DFT results

formula & symmetry & system & functional & largest atomic shift in the host crystal [Å] \\
\hline
GeO$_{6}$Si$_{2}$ & C2 & neutral copper in an interstitial position (Cu$_{\mathrm{i}}$), 54-atom supercell & PBE & 0.124 \\
spinel FeCr2S4 & Fd-3m & neutral S interstitial, 28-atom cell & r2SCAN & 1.103 \\
HZO & P$\bar{4}$m2 & neutral oxygen monovacancy (V$_{\mathrm{O}}$) (next to 2 Zr), 24-atom supercell & PBE & 0.091 \\
AlGaB2P4 & P3m1 & neutral B-on-P antisite (site 2 of 4), 32-atom cell & PBEsol & 0.238 \\
GaAl5P6 & Cm & neutral H interstitial, 36-atom cell & PBE & 0.475 \\
La4InSnGe4 & P4/m & neutral Sn-on-Ge antisite, 30-atom cell & PBE & 0.094 \\
BPTa$_{2}$ & R$\bar{3}$m & neutral oxygen in an interstitial position (O$_{\mathrm{i}}$), 28-atom supercell & r2SCAN & 0.185 \\
magnesium oxide & R$\bar{3}$m & neutral oxygen self-interstitial (O$_{\mathrm{i}}$), (111)-oriented, in-plane biaxial strain of -2.4%, supercell size 32 atoms & PBE & 0.688 \\
Ga$_{2}$InO$_{6}$Sc & R3 & neutral gallium self-interstitial (Ga$_{\mathrm{i}}$), 40-atom supercell & PBEsol & 0.424 \\
Al$_{2}$SSe & P$\bar{6}$m2 & neutral sulfur self-interstitial (S$_{\mathrm{i}}$), 72-atom supercell & PBE+D3(BJ) & 0.745 \\
BiGe$_{2}$Sb$_{3}$Te$_{8}$ & P1 & neutral copper in an interstitial position (Cu$_{\mathrm{i}}$), 28-atom supercell & PBEsol & 0.500 \\
As$_{2}$Ba$_{2}$Se$_{5}$ & P2$_{1}$ & neutral barium self-interstitial (Ba$_{\mathrm{i}}$), 36-atom supercell & PBE & 0.605 \\
α-sodium cobalt oxide & - & neutral hydrogen in an interstitial position (H$_{\mathrm{i}}$), 28-atom supercell & PBEsol & 0.356 \\
Al$_{2}$Mo & P4/mmm & neutral oxygen in an interstitial position (O$_{\mathrm{i}}$), 36-atom supercell & PBE & 0.208 \\
mercury telluride & F$\bar{4}$3m & neutral hydrogen in an interstitial position (H$_{\mathrm{i}}$), 32-atom supercell & PBEsol & 0.624 \\
rhenium & P6$_{3}$/mmc & neutral rhenium self-interstitial (Re$_{\mathrm{i}}$), 36-atom supercell & PBE & 1.092 \\